Simulation summary

Task: estimate the r²SCAN result for Ca3Ag8Bi [R3m, #160].
Answer: N_3d(E_F) of Ca in states/(eV·Ca atom) 0.42, N_4d(E_F) of Ag in states/(eV·Ag atom) 0.051, N_6s(E_F) of Bi in states/(eV·Bi atom) 0.040 and N_6p(E_F) of Bi in states/(eV·Bi atom) 0.53

Task: estimate the r²SCAN result for Mg2HfZr2 [I4/mmm, #139].
Answer: N_5d(E_F) of Hf in states/(eV·Hf atom) 0.41 and N_4d(E_F) of Zr in states/(eV·Zr atom) 1.03